formula & space group & system & theory & result \\
\hline
KAuS$_{5}$ (100) surface & Ibam & 4 S termination above S, from the bulk band edges & HSE06 hybrid DFT & ionization potential (IP) 6.29 eV \\
Sc2GeSe4 & Fd-3m & Eu on Sc's site, in the growth that favours it most & r²SCAN+rVV10 with HSE06 band edges & formation energy in the 0 charge state with the Fermi level at the valence band maximum 0.52 eV; formation energy in the -1 charge state with the Fermi level at the valence band maximum 0.71 eV \\
Ni$_{3}$Sb (001) surface & Pmmn & NiSb termination above 2 Ni & r2SCAN meta-GGA & outward relaxation of surface Ni atoms relative to the slab center -0.17 angstrom; outward relaxation of surface Sb atoms relative to the slab center 0.09 angstrom \\
CrO$_{3}$ (100) surface & Ama2 & half a layer of CrO$_{2}$ termination above O, from the bulk band edges & r²SCAN+rVV10 & ionization potential (IP) 8.80 eV \\